First-principles data

crystal & space group & case & method & remark & computed band gap [eV] & expt. \\
\hline
orthorhombic Al$_{2}$NP & Pmc2$_{1}$ & [010] axis strained uniaxially by -1.5% & WC & - & 0.6 & - \\
BiSb5WO12 & P1 & - & HSE06 & - & 3.5 & - \\
monoclinic Ag$_{2}$CdSiS$_{3}$Se & Cm & - & HSE06 & - & 1.8 & - \\
2H-tungsten diselenide & - & sheared by +4.5% between the [1$\bar{1}$00] and [11$\bar{2}$0] axes & DD-RSH-CAM+SOC & - & 1.4 & unstrained WSe2 (2H, P63/mmc): band gap 1.2 eV (bulk, indirect) \\
orthorhombic Mo$_{2}$SnPb$_{3}$ & Fmm2 & - & r2SCAN & - & 0.0 & - \\
orthorhombic Ta$_{2}$WSi$_{6}$ & C222 & - & OFR2 & - & 0.0 & - \\
monoclinic Y$_{2}$NO & C2/m & - & HSE06 & - & 0.0 & - \\
VInF3 & Pm-3m & - & r2SCAN & - & 0.9 & - \\
cotunnite HfO2 & Pnma & +2.4% biaxial strain in the (001) plane & r2SCAN & - & 4.0 & unstrained HfO2 (monoclinic, P21/c): band gap 5.8 eV \\
SrAgGaN & P4/nmm & on the lattice of SrCuGaN & HISS+SOC & - & 0.0 & - \\
FeSi2 & Fm-3m & +3.6% biaxial strain in the (001) plane, other dimensions held & GW (G0W0 from PBEsol) & - & 0.0 & unstrained FeSi2 (β, Cmce): band gap 0.85 eV (direct, approximate) \\
Ta2MoWC2 & P3m1 & - & HISS & - & 0.0 & - \\
Cu2ZnSnS4 & I-4 & - & HSE06 & - & 1.3 & - \\
Zn4Cd2Te5Se & Cm & - & HSE06 & - & 1.6 & - \\
triclinic Ba$_{2}$S$_{3}$ & P$\bar{1}$ & - & AM05 & - & 1.7 & - \\
hexagonal Zr$_{2}$AlC & P6$_{3}$/mmc & lattice fixed to that of Ta$_{2}$AlC & HISS+SOC & - & 0.0 & - \\
orthorhombic H$_{2}$HgNCl & Pmma & [010] axis strained uniaxially by -0.5% & HSE06+D3 & - & 3.9 & - \\
Ta3Mo5 & Amm2 & - & HSE06 & - & 0.0 & - \\
HfZrSe2Te2 & C2/m & - & HSE06+D3(BJ) & - & 0.0 & - \\
orthorhombic Ga$_{2}$AlN$_{2}$P & Imm2 & - & HISS+SOC & - & 1.5 & - \\
monoclinic BiSbTe$_{3}$ & P2/m & P = 0.5 GPa & HISS+SOC & doubtful: the k-points may have missed a band edge, or a crossing of bands & 0.3 & - \\
tetragonal WV$_{2}$Cr & P4mm & - & HSE06 & - & 0.0 & - \\
trigonal LaScPt$_{2}$Ge$_{2}$ & P$\bar{3}$m1 & - & HSE06 & - & 0.0 & - \\
ordered ZrS$_{0.5}$Se$_{0.5}$Te & P3m1 & - & HSE06+D3(BJ) & - & 0.0 & - \\
Rb2HgZnF6 & Fm-3m & - & PBEsol & - & 1.5 & - \\
tetragonal RhCu$_{2}$In & P4/mmm & [001] axis strained uniaxially by +1.2% & PBEsol & - & 0.0 & - \\
monoclinic Cu$_{2}$GeO$_{2}$ & C2/c & - & HISS & - & 3.1 & - \\
monoclinic In$_{2}$Te & C2/m & under biaxial strain of -1.5% in the (001) plane & PBEsol & - & 0.0 & - \\
B3 beryllium sulfide & - & under biaxial strain of -1.5% in the (111) plane & DD-RSH-CAM & - & 4.5 & unstrained BeS (F-43m): band gap 5.5 eV \\
triclinic AgBi$_{3}$S$_{6}$ & P$\bar{1}$ & uniaxial [010] strain of +1.6%, laterally clamped & r2SCAN+SOC & - & 0.0 & - \\
cubic LiMgHgSb & F$\bar{4}$3m & - & HSE06 & - & 0.4 & - \\
orthorhombic RuGa$_{2}$ & Fddd & under biaxial strain of +1% in the (100) plane & MN12-SX & - & 0.7 & unstrained RuGa2 (Fddd): optical gap 0.85 eV (298 K) \\